DFT results

Compound, Symmetry, System, Functional, Theoretical band gap [eV], expt.
cadmium(II) sulfide, Pmmn, -, HSEsol+SOC, 2.04, CdS (phase not stated): band gap = 2.4 eV (bulk macrocrystals)
Ti2WRh, -, "(110) film, about 9 Å thick", HSE06 hybrid DFT, 0.00, -
Y₆C₂PS₃, C2/m, "(010)-oriented surface, 11.3 Å film", vdW-DF2, 0.00, -
ordered KIn₀.₅Ga₀.₅S₂, Pc, -, r2SCAN meta-GGA, 2.86, -
La2TiZnBi2O2, P-4m2, -, HSE06 hybrid DFT, 0.00, -
TaNb6, I4/mmm, "(100) surface, 4.9 Å film", HSE06 hybrid DFT, 0.00, -
HfSnS₄, P2₁/m, "freestanding sheet, 2 layers", HSE12, 2.50, -
RbCuFCl₂, I4/mcm, "(100)-oriented surface, 3.6 Å film", HSE06 hybrid DFT, 0.00, -
Sc5HfZn6, Cmmm, -, HSE06 hybrid DFT, 0.00, -
Ca3PdIn3Sn2, P-62m, "(10-10) surface, 19.6 Å film", HSE06 hybrid DFT, 0.00, -
MgHg₂S₃, Imm2, "(010)-oriented surface, 6.1 Å film", DFT (PBEsol), 1.60, -
Mo₂IrCo, P4/mmm, "(110)-oriented surface, 3.8 Å film", DFT (PBEsol), 0.00, -